Calculated properties

With DFT-r2SCAN, we obtain for a (01-12)-oriented ZrGa2Ba3O8 surface (No. 164) (O (out of BaO2) termination above BaO and Ga) a specific surface energy of 0.94 J m⁻².
With DFT-r2SCAN, we obtain for a (010)-oriented WNbBa2N5 surface (No. 36) (half a plane of N termination above N and W) a specific surface energy of 0.83 J m⁻².
Calculations on a (111)-oriented anti-bixbyite Mg3P2 surface (3 Mg termination above 3 Mg and 3 Mg) with DFT-r2SCAN yield a specific surface energy of 0.68 J m⁻².
Calculations on a (010)-oriented V2Pt3S8 surface (No. 55) (S termination above Pt and S) with DFT-r2SCAN yield a specific surface energy of 0.37 J m⁻².
With DFT-r2SCAN, we obtain for a (0001)-oriented RuAgO3 surface (No. 148) (Ag termination above 3 O) a specific surface energy of 0.43 J m⁻².
Calculations on a (010)-oriented Co2Sc3Si4 surface (No. 12) (Co2Sc3Si4 termination above Co2Sc3Si4) with DFT-r2SCAN yield a specific surface energy of 1.99 J m⁻².
With DFT-r2SCAN, we obtain for a (103)-oriented Sc2S3 surface (No. 70) (Sc2S3 termination above Sc2S3) a specific surface energy of 0.57 J m⁻².
Calculations on a (001)-oriented FeBF5 surface (No. 15) (half a plane of Fe termination above F) with r2SCAN+U yield a specific surface energy of 0.39 J m⁻².
Calculations on a (001)-oriented Ag2SrGeF8 surface (No. 10) (half a plane of Ag termination above F) with DFT-r2SCAN yield a specific surface energy of 0.46 J m⁻².
Calculations on a (10-11)-oriented Mo6YSe8 surface (No. 148) (half a plane of Y termination above Se) with DFT-r2SCAN yield a specific surface energy of 0.43 J m⁻².
Calculations on a (001)-oriented Ge3SeS2 surface (No. 11) (S termination above Ge) with r2SCAN+rVV10 yield a specific surface energy of 0.30 J m⁻².
Calculations on a (20-1)-oriented monoclinic VTe2 surface (No. 12) (2 Te termination above Te) with r2SCAN+rVV10 yield a specific surface energy of 0.23 J m⁻².
With r2SCAN+rVV10, we obtain for a (010)-oriented NiO4F2 surface (No. 29) (half a plane of O termination above O, F, Ni, O, OF, OF, O, Ni, F, O, 2 O and O) a specific surface energy of 0.09 J m⁻².
With DFT-r2SCAN, we obtain for a (101)-oriented Ru2MgO6 surface (No. 136) (O termination above RuO) a specific surface energy of 1.35 J m⁻².
Calculations on a (101)-oriented GaZr surface (No. 141) (Zr termination above Ga and Zr) with DFT-r2SCAN yield a specific surface energy of 2.18 J m⁻².
With DFT-r2SCAN, we obtain for a (010)-oriented BiAg6F12 surface (No. 2) (half a plane of F termination above Ag, half a plane of F and Ag) a specific surface energy of 0.34 J m⁻².
With DFT-r2SCAN, we obtain for a (101)-oriented SrBa2BN3 surface (No. 123) (half a plane of Sr termination above Ba) (remark: The ionisation energy lies outside the usual range, so it may be wrong) a specific surface energy of 0.71 J m⁻².
Calculations on the (001) surface of CoSb2S2O4F12 (P-1) (ending in F over F and O) with r2SCAN+U+rVV10 yield a specific surface energy of 0.11 J m⁻².
With DFT-r2SCAN, we obtain for a (21-34)-oriented ScYN2 surface (No. 166) (ScYN2 termination above ScYN2) a specific surface energy of 1.77 J m⁻².
With DFT-r2SCAN, we obtain for a (001)-oriented CrP surface (No. 62) (P termination above Cr) a specific surface energy of 1.71 J m⁻².
With r2SCAN+rVV10, we obtain for a (100)-oriented BiSr3P surface (No. 62) (2 Sr termination above Bi) a specific surface energy of 0.66 J m⁻².
Calculations on a (20-1)-oriented NiSc2Si2 surface (No. 12) (Sc termination above ScSi) with DFT-r2SCAN yield a specific surface energy of 1.28 J m⁻².
With DFT-r2SCAN, we obtain for a (210)-oriented TiLu2O5 surface (No. 62) (4 O termination above O) a specific surface energy of 0.97 J m⁻².
With r2SCAN+rVV10, we obtain for a (10-1)-oriented Sn5MnSe6 surface (No. 12) (Se termination above MnSn5Se4) a specific surface energy of 0.31 J m⁻².